DFT results

crystal	space group	functional	remark	energy of mixing from MgNi2O4 and ZnNi2O4 in the I41/a structure [meV/atom]
MgZnNi4O8	I-4	SevenNet-0 (machine-learned potential)	doubtful: the cell and its end members may not have kept one structure	-1.428